{"compound": "hexagonal MnAs(10-10) on cubic GaP(110)", "method": "r²SCAN+rVV10", "closest atomic contact across the interface [Å]": 2.44, "interfacial dipole energy [eV]": 0.0947}